DFT results

At the r²SCAN level, a neutral O monovacancy (4-fold site) in BaSrBiSbO6 (R3, #146) (30-site supercell) shows a largest shift of a host atom of 0.466 Å.
According to PET-OMat-S (machine-learned potential), Cd replacing Zn (site 4 of 4) in Hg3Zn4Te7 (Cm, #8) (1 of 12 replaced) has a substitution energy of -0.03 eV.
According to PBEsol, InAl5P2BiAs3 (P1, #1) has an energy of mixing from InAl5P2Bi4 and InAl5P2As4 in the Cm structure of 10.38 meV/atom.
According to r²SCAN, the (001) surface of Ti2Nb (I4/mmm) (13.1 Å film) has a surface energy of 1.69 J/m².
At the r²SCAN level, a neutral Li monovacancy in RbLiSe (P4/nmm, #129) (24-site supercell) shows a net spin moment of the cell of 1 μB and a largest spin moment on one atom of 0.127 μB.
At the PBEsol level, a (100) film of HfZrTa2Si2 (about 8 Å thick, with Mo for the outermost Ta) shows a net moment of 0.12 μB per atom.
According to PET-OMAD-S (machine-learned potential), ZrBi (P4/nmm, #129) has a lowest optical phonon at the zone centre (negative if imaginary) of 69.77 cm⁻¹.
According to HISS, MgCd4Se5 (I-4) has a calculated widest gap near the Fermi level of 2.318 eV and a calculated gap between filled and empty levels of 2.318 eV.
At the r²SCAN level, MgGa3 (Pm-3m, #221) shows a volume of 17.7 Å³ per atom.
According to HSE06+D3(BJ), neutral interstitial Nb in NbW3S7Te (P3m1, #156) (pure-element reservoirs, 36-atom supercell) (remark: doubtful: it includes the strain energy of another functional's geometry) has a defect formation energy of 2.44 eV.
According to PET-OMat-S (machine-learned potential), the (110) face of AuAg4 (I4/mmm, #139) (6.1 Å slab) has a surface energy of 0.82 J/m².
According to rev-vdW-DF2, CuAl2AsSe2 (I-4m2, #119) has a mean electron mass of 0.14 electron masses.
According to LDA, Zn replacing Mo in MoAl5 (R-3c, #167) (doped with 25% zinc) has a density of states within about 0.4 eV of the Fermi level of 0.370 states/eV per atom.
According to r²SCAN, Cu replacing Fe (site 3 of 3) in Fe4CoNi11 (P4/mmm, #123) (doped with 12.5% copper) has a density of states within about 0.4 eV of the Fermi level of 0.612 states/eV per atom, a spin polarisation near the Fermi level of -58.56 %, a net spin moment of the cell of 39.92 μB and a largest spin moment on one atom of 3.123 μB.
At the HSE12 level, BaZnCl4 (Pbcn, #60) shows a calculated smallest direct gap of 6.593 eV.
According to N12, the (10-10) face of Nb3CN2 (P-62m, #189) (8.9 Å slab) has a work function of 3.58 eV.
According to HISS, a slab cut parallel to the (100) plane of V3Mo (t_film ≈ 9 Å, surface ∥ parent {100}_cubic) has a density of states within about 0.2 eV of the Fermi level of 0.719 states/eV per atom.
According to HSE06, CsCdN3O6 (R3, #146) has a calculated widest gap near the Fermi level of 4.315 eV and a calculated gap between filled and empty levels of 4.315 eV.
According to HSE06, a slab cut parallel to the (010) plane of magnesium telluride (thickness ≈ 14 Å, Se substituted for the outermost Te) has a calculated smallest direct gap of 2.865 eV.
At the PBEsol level, VWMoRu (F-43m, #216) (remark: without LO-TO splitting) shows a top optical phonon of 237 cm⁻¹.
According to r²SCAN, the (100) face of NbNi4 (Imma, #74) (7.6 Å slab) has a work function of 4.72 eV.
According to r²SCAN, MnPdCu4 (F-43m, #216) has a density of states within about 0.4 eV of the Fermi level of 0.406 states/eV per atom, a spin polarisation near the Fermi level of -14.30 % and a largest spin moment on one atom of 4.342 μB.
According to rev-vdW-DF2, the (110) face of HfCu4Zn4 (I4/mmm, #139) (11.9 Å slab) (remark: doubtful: it includes the strain energy of another functional's geometry) has a surface energy of 1.27 J/m².
At the optB88-vdW level, Sn5Si3Ge2 (Cm) (remark: doubtful: it includes the strain energy of another functional's geometry) shows an energy of mixing from SnGe and SnSi in the Cm structure of 12.67 meV/atom.
At the LDA (VWN) level, the (101) face of WPd5Cu4 (P4/mmm, #123) (11.0 Å slab) (remark: doubtful: it includes the strain energy of another functional's geometry) shows a surface energy of 2.34 J/m².
According to HSEsol+SOC, a freestanding sheet of LaGeI (P-3m1, #164) (layer count 2) (remark: doubtful) has a density of states within about 0.2 eV of the Fermi level of 0.260 states/eV per atom.
At the r2SCAN+rVV10+SOC level, Hf replacing La in LaNi4Si (Cmmm, #65) (1 of 6 replaced) shows a density of states within about 0.4 eV of the Fermi level of 0.604 states/eV per atom.
At the PBEsol level, Sc5Bi4Te (I4/m) shows an elastic constant C33 of 155.9 GPa, an elastic constant C44 of 22.69 GPa, a Poisson's ratio (Hill average) of 0.271, a longitudinal speed of sound in a polycrystal of 3.854 km/s, a transverse speed of sound in a polycrystal of 2.161 km/s and an elastic Debye temperature of 242.2 K.
At the r²SCAN level, the (010) face of NbFeGe (Pnma, #62) (3.8 Å slab) shows a density of states within about 0.2 eV of the Fermi level of 0.750 states/eV per atom.
According to BLYP, the (100) face of cesium tetrafluoroarsenate(III) (C2, #5) (19.0 Å slab) has an electron affinity of 1.86 eV.
According to r²SCAN, Zn replacing In in InAl2C (P6_3/mmc, #194) (1 of 8 replaced) has a lattice constant a of 3.114 Å, a lattice constant c of 13.90 Å, a mean distance from the doped site to its 12 nearest neighbours of 3.050 Å and a change in volume per atom of -1.272 %.
According to HSE06, the (100) surface of GaAl4P4As (Imm2) (7.8 Å film) has a calculated smallest direct gap of 2.094 eV.